Cl substituting for C (site 2 of 3) in Zr2W2C3 (space group R3m) (1 in 12) was studied in DFT-LDA (remark: doubtful: it includes the strain energy of another functional's geometry), where its substitution energy equals 1.26 eV.
Within DFT (PBE), the Se_{Sb} defect (site 3 of 5) in Al3 As1 Ga3 Sb5 (space group P1) (on 1 of 10 sublattice sites) (remark: doubtful: it includes the strain energy of another functional's geometry) is found to have a substitution energy of -0.43 eV.
The Sb_{Ge} defect in ordered Ge₀.₅Si₀.₅O₂ (space group P4̄2₁m) (on 1 of 4 sublattice sites) was studied in DFT (PBEsol) (remark: doubtful), where its substitution energy equals 3.36 eV.
Within r2SCAN meta-GGA, the Sb_{Te} defect (next to 1 Cd and 3 Hg) in Cd1 Hg2 Te3 (space group P3m1) (on 1 of 12 sublattice sites) is found to have a substitution energy of 1.08 eV.
The Zr_{Hf} defect in ordered Hf₀.₅Ti₀.₅S₂ (space group Cmmm) (on 1 of 4 sublattice sites) was studied in DFT (PBEsol), where its substitution energy equals 0.10 eV.
Within DFT (PBEsol), the Sn_{In} defect (site 3 of 3) in Al1 As3 In3 P1 (space group P3m1) (on 1 of 12 sublattice sites) is found to have a substitution energy of 0.86 eV.
Within DFT (PBEsol), V substituting for Fe in FeAu7 (space group I4/mmm) (1 in 4) is found to have a substitution energy of -0.32 eV.
Sb substituting for Si in Sn3SiGe4 (space group P-43m) (1 in 4) was studied in PET-OMat-S (machine-learned potential), where its substitution energy equals 0.08 eV.
Within MACE-MPA-0 (machine-learned potential), the Bi_{Se} defect (site 3 of 3) in Mo3 Se3 Te5 Ti1 (space group P3m1) (on 1 of 9 sublattice sites) (remark: doubtful: it includes the strain energy of another functional's geometry) is found to have a substitution energy of 1.83 eV.
Within SevenNet-0 (machine-learned potential), N substituting for C (site 2 of 2) in Si3C2 (space group R-3m) (1 in 16) is found to have a substitution energy of -1.00 eV.
The Au_{Pt} defect in Rb₂PtCl₄ (rubidium tetrachloroplatinate(II)) (space group P4/mmm) (on 1 of 4 sublattice sites) was studied in r2SCAN meta-GGA, where its substitution energy equals 0.71 eV.
The Br_{S} defect (next to 3 Cr and 1 Cu) in Al1 Cr4 Cu1 S8 (space group I4̄m2) (on 1 of 16 sublattice sites) was studied in SevenNet-0 (machine-learned potential), where its substitution energy equals 0.37 eV.